At the PBEsol level, Au₅Ag₆Zn in #71 (remark: without LO-TO splitting) shows a highest Γ-point phonon frequency of 165 cm^-1.
At the PBEsol level, Ti₅WRu₄ in #123 (remark: without LO-TO splitting) shows a highest Γ-point phonon frequency of 366 cm^-1.
According to PBEsol, ordered La₂S₀.₅Se₂.₅ in #71 (remark: without LO-TO splitting) has a highest Γ-point phonon frequency of 228 cm^-1.
At the SevenNet-l3i5 (machine-learned potential) level, RhCo₃Ni₂ in #156 (remark: without LO-TO splitting) shows a highest Γ-point phonon frequency of 315 cm^-1.